O_i near the a-HfO2/a-InGa3Zn2O8 interface, 0.4 Å into the amorphous InGa3Zn2O8 from interface 2, bonded to 1 Ga + 1 Hf + 1 O at charge 0, bonded to 1 Ga + 2 Hf + 1 Zn at charge -2; HSE (remark: one site in one model; a metastable level; the glass itself may hold the carrier; this method missed its lab check; includes rebonding); vertical transition level relative to the a-InGa3Zn2O8 valence band maximum, q = -1 → 0 0.09 eV; E_relax after vertical transition (-1 → 0) 2.18 eV; mass-weighted atomic displacement on charge capture or emission, ΔQ (0/-1) 4.7 amu^½ Å